Calculated properties

ordered Hf₀.₇₅Zr₀.₂₅C (Cmmm, orthorhombic), uniaxially strained by -1.5% along [100]; PET-MAD-S 1.6 (machine-learned potential); volume per atom 12.5 Å^3/atom
Hg₂TeO₃ (Pma2, orthorhombic), at 2 GPa; PBE+D3(BJ); calculated band-gap energy 1.35 eV
trigonal Te, uniaxial [11̄00] strain of +3%, laterally clamped; PBE+D3; strain energy 5.155 meV per atom; σ_uniaxial (tensile > 0) 1.264 GPa
FeRhNi₂ (F4̄3m, cubic); GGA-PBEsol (remark: doubtful); spin polarization near the Fermi level -50.40 %